First-principles data

According to a mean-field microkinetic model on rev-vdW-DF2 (worse than guessing on published processes), the CoCp(CO)2/SiHCl3/H2 thermal ALD process for CoSi on Co/Si-terminated CoSi(100) (doses: 10 Pa for 2 s then 100 Pa for 10 s then 100 Pa for 10 s, with 5 s purges) (remark: this model missed its lab check; growth from the precursor alone may be false; the model has no sink for the precursor's carbon, so any that stays limits growth; no sign that the precursor is stable; some by-products' volatility is assumed; rests on which adsorbates are assumed to crowd each other; the precursor may go on decomposing, so the real window may end far lower; the film may be impure) has a highest temperature of the ALD window (scanned from 50 to 400 °C) of 400 °C.
According to LDA + Kubo-Greenwood on PBEsol geometries, vacancies created by randomly removing Pd atoms in Pd2Si (#189) (12.2 per 100 lattice sites, or 18% of the Pd sites, atoms at rest, averaged over directions) (remark: not checked against measurements; part may come from the host's own distortion; a cell changed shape, which a film might not allow) has a residual resistivity of 58.1 μΩ cm and a residual resistivity per defect concentration of 4.8 μΩ cm per % of sites.